Computed values

Zn3BeTe4 [I-42m, no. 121] by PBEsol → formation energy -0.38 eV/atom
ordered Cd0.25Zn0.75Se0.5Te0.5 [Pm, no. 6], under biaxial strain of -3.6% in the (010) plane, other dimensions fixed by SOGGA → energy relative to the unstrained cell 30.61 meV/atom, mean in-plane stress, positive in tension -5.371 GPa
ordered RbAgSe0.5Te0.5 [P-6m2, no. 187], -3% (10-10) biaxial strain by HSE06 → calculated smallest direct gap 0.624 eV, energy relative to the unstrained cell 9.186 meV/atom, mean in-plane stress, positive in tension -1.567 GPa
PtW [Pmma, no. 51] by TM → density of states within about 0.4 eV of the Fermi level 0.603 states/eV per atom
BiCaSbF8 [Cm, no. 8] by LDA (remark: doubtful: it includes the strain energy of another functional's geometry) → formation energy -2.97 eV/atom
Ru2CO [R3m, no. 160] by PET-OMAD-S (machine-learned potential) → lowest optical phonon at the zone centre (negative if imaginary) 145.0 cm⁻¹
ordered FrNaTe0.75Se0.25 [I4mm, no. 107], +2% axial strain in the [110] direction by HISS (remark: without LO-TO splitting) → highest zone-center phonon frequency 184 cm-1
NaLiSrSe2 [P3m1] by r2SCAN → volume 25.8 Å³/atom